{"formula": "cubic Cu", "sg": "Fm-3m", "case": "Co-Mn complex formed by replacing two Cu atoms with one Co and one Mn, 108-site supercell, 2.56 Å apart on lattice sites 2.53 Å apart, 4 shared host neighbours, parallel moments", "xc": "PBEsol on rescaled r2SCAN geometries", "remark": "the same calculation in r2SCAN missed its lab check on indium's pairs in Cu and Ag", "E_bind (> 0 attractive, < 0 repulsive) [eV]": 0.189}